DFT results

PdPt2Se6 in P-31m, #162
functional: rev-vdW-DF2
theoretical energy gap: 0.00 eV

SnPd2Ti (100) surface in I4/mmm, #139, 8.5 Å film
functional: rev-vdW-DF2
theoretical energy gap: 0.00 eV

BaN3Cl in P21/m, (010) surface, 8.9 Å film
functional: PBEsol+D3
theoretical energy gap: 4.23 eV

CoRuHfSc (110) surface in P4mm, #99, 8.9 Å film
functional: HSE06
theoretical energy gap: 0.00 eV

Cu3Pd in I4/mmm, #139
functional: r2SCAN+SOC
theoretical energy gap: 0.00 eV
experiment: Cu3Pd (Fm-3m): band gap 0 eV (a metal, no gap)

ReTl2Cl2Br4 in C2/m, #12
functional: HSE06
remark: not the ground state
theoretical energy gap: 2.34 eV

MgLaIrGe2 in I-4m2
functional: rev-vdW-DF2
theoretical energy gap: 0.00 eV

RhTeS2 in R-3m
functional: PBEsol
theoretical energy gap: 0.00 eV